DFT results

LAK on r²SCAN geometries predicts that a Zn atom (neighbours O at 1.97, 1.99, 2.08, 2.11 and 2.27 Å; H at 1.83 Å; nearest metal Zn at 3.12 Å; 1.83 Å from the defect) at interstitial H (charge 0; as H on metal; nearest metals Zn at 1.8 Å, Ga at 2.0 Å, Zn at 2.7 Å, In at 3.1 Å and Ga at 3.1 Å) in amorphous InGaZnO4 (cooled at 270 K/ps) (remark: a learned potential made the glass; the structure isn't a minimum in HSE06; the isotropic part lacks core polarization; this form is never the stable one in HSE06) has an isotropic ⁶⁷Zn hyperfine coupling constant of -51.4 MHz, a principal ⁶⁷Zn hyperfine coupling constant of smallest magnitude of -37.9 MHz, a principal ⁶⁷Zn hyperfine coupling constant of intermediate magnitude of -50.3 MHz and a principal ⁶⁷Zn HFCC (largest in magnitude) of -66.0 MHz.